formula & space group & theory & compression modulus [GPa] \\
\hline
BiSn$_{2}$Sr & P4/mmm & hybrid DFT (HSE06) & 43 \\
ordered Mg$_{0.8}$Zn$_{0.2}$Se & R$\bar{3}$m & MACE-MPA-0 (machine-learned potential) & 63 \\
In3Al2As4Sb & Imm2 & PET-OMat-S (machine-learned potential) & 52 \\
NbTaW$_{3}$ & I4mm & SevenNet-l3i5 (machine-learned potential) & 264 \\
AuB$_{4}$Ba$_{2}$Pt$_{2}$Rh & C222 & PET-OMat-S (machine-learned potential) & 89 \\
As$_{2}$BaO$_{8}$Ti & P$\bar{3}$ & MACE-MPA-0+D3(BJ) (machine-learned potential) & 40 \\
GeHfN$_{4}$Sn$_{2}$ & Cm & PET-MAD-S 1.6 (machine-learned potential) & 99 \\
BaPRb & P6$_{3}$/mmc & GAM & 24 \\